1. a-SiO₂ with 4.1 surface OH sites per nm², band of the Si-O stretch of OH bonded to Si (mixed with the motion of the slab's own bonds; the higher in wavenumber of 2 such; one mode per cell) at the reacting site before the step O-H* + SiH2I2 → O-SiH2I* + HI, 1.5 nm² cell: r2SCAN+rVV10 (remark: such values missed their lab check in r2SCAN+rVV10; one small patch, and a learned potential made the glass) harmonic vibrational frequency 964 cm-1, harmonic wavenumber ν̃ of the deuterated analogue (D instead of H) 944 cm-1
2. Si(100)-(2×1):H with one H bonded to each Si of every dimer, band of the C-H stretch of CH2 bonded to C and N (the higher in wavenumber of 2 such; one mode per cell) at the reacting site after the step Si-H* + Hf(NEtMe)4 → Si-NEtMe* + HfH(NEtMe)3, 1.2 nm² cell: rev-vdW-DF2 (remark: the product may have lower forms) harmonic vibrational frequency 2909 cm-1
3. β-Si3N4(0001) with 6.0 NH2 and 6.0 NH per nm², band of the symmetric N-H stretch of hydrogen-bonded NH2 bonded to Si (one mode per cell) at the reacting site before the step N-MoF5* + NH3 → N-MoF4(NH2)* + HF (earlier: MoF6 binds at N-H and loses F as HF; one surface proton had also moved), 1.5 nm² cell: rev-vdW-DF2 (remark: such values missed their lab check in r2SCAN+rVV10) harmonic vibrational frequency 3382 cm-1
4. gaseous RuOF⁻, quintet, anion of: fluorooxoruthenium: ωB97X-D3(BJ) (remark: a ground state's spin is unsure) harmonic vibrational wavenumber (mode 1 of 4, in increasing order) 126 cm-1, harmonic vibrational wavenumber (mode 2 of 4, in increasing order) 127 cm-1, harmonic vibrational wavenumber (mode 3 of 4, in increasing order) 456 cm-1, harmonic vibrational wavenumber (mode 4 of 4, in increasing order) 848 cm-1
5. hydroxylated α-Al2O3(0001), with 15.3 bridging OH per nm², gain peak (mostly the O-H stretch of hydrogen-bonded OH bonded to two Al) in the infrared difference spectrum (after less before, reacting groups only, field normal to the surface, 20 cm-1 line width) of the step O-H* + MoCl5 → O-MoCl4* + HCl, 1.4 nm² cell: r2SCAN+rVV10 (remark: such values missed their lab check in r2SCAN+rVV10; the product may have lower forms) harmonic vibrational frequency 3639 cm-1
6. hydroxylated m-HfO₂(-111) with 2.3 terminal and 2.3 bridging OH groups per nm², band of the bend of OH bonded to Hf (one mode per cell) at the reacting site before the step O-H* + HfBr4 → O-HfBr3* + HBr, 1.3 nm² cell: r2SCAN+rVV10 (remark: such values missed their lab check in r2SCAN+rVV10) harmonic vibrational frequency 690 cm-1
7. otherwise H-covered Ge(001)-2×1, with its top layer of Si, band of the bend of SiH bonded to two Ge (mixed with the bend of H bonded to two Si; the lower in wavenumber of 2 such; one mode per cell) at the reacting site after the step Cl* + H* → HCl(g) (with both atoms from the first of two neighbouring top atoms that aren't dimerised (SiH-Cl and SiH-H); each site atom also has an outer H), 2.6 nm² cell: rev-vdW-DF2 (remark: the product may have lower forms) harmonic vibrational frequency 361 cm-1
8. hydroxylated MgO(111), with 13.1 bridging OH per nm², band of the Si-O stretch of O bonded to three Mg and Si (one mode per cell) at the reacting site after the step O-H* + SiMe3(NMe2) → O-SiMe3* + HNMe2, 0.9 nm² cell: GGA-PBEsol (remark: such values missed their lab check in r2SCAN+rVV10; the product may have lower forms) harmonic vibrational frequency 948 cm-1